Calculated properties

Be<sub>4</sub>Zn<sub>3</sub>CdS<sub>2</sub>Te<sub>6</sub> [Fmm2, no. 42] by r²SCAN => mean electron effective mass 0.29 m_e
L10 AuCu [P4/mmm, no. 123], beryllium substituting for copper, 1 in every 16 substituted by HSE06 => density of states within about 0.4 eV of the Fermi level 0.241 states/eV per atom
InGa<sub>2</sub>As<sub>2</sub>Sb(100) surface [I-4m2, no. 119], slab thickness = 6.3 Å by optPBE-vdW => ionization energy 4.82 eV
Ag<sub>4</sub>SSe [P4mm, no. 99], lead substituting for silver, 1 in every 16 substituted by HSE06 (remark: doubtful: the run may have ended in a false, metastable or unconverged electronic or spin state) => net spin moment of the cell 0.000 μB, largest spin moment on one atom 0.000 μB
SrAuZn<sub>2</sub>Sn [I4mm, no. 107], neutral vacant strontium site, 25-atom supercell, elemental reference states by r²SCAN => formation energy 3.45 eV
CoCu2Al [C2/m] by PBEsol (remark: without LO-TO splitting) => highest zone-center phonon frequency 343 cm-1
CaTlI<sub>3</sub> [P2<sub>1</sub>/m, no. 11], 2D slab, 3 monolayers by vdW-DF-cx => ionization energy 5.76 eV
Sc10Ge3Te3 [P-62m], Bi substituting for Sc (next to 3 Ge, 10 Sc and 2 Te), 1 in 20 by PBEsol => substitution energy 1.75 eV
Hf<sub>3</sub>CSb(100) surface [Cmcm, no. 63], slab thickness = 5.2 Å by r²SCAN => density of states within about 0.2 eV of the Fermi level 0.851 states/eV per atom
Pd<sub>5</sub>O<sub>8</sub> [F-43m, no. 216] by PBEsol => volume 12.6 Å³/atom
InGaS<sub>2</sub>Se(010) surface [Cm, no. 8], slab thickness = 5.7 Å by HSE06 => calculated band gap 2.72 eV
SrLa<sub>2</sub>O<sub>4</sub> [Cmcm, no. 63], sulfur substituting for oxygen (next to 2 La and 2 Sr), 1 in every 16 substituted by HSE06 => calculated widest gap near the Fermi level 3.741 eV, calculated gap between filled and empty levels 3.741 eV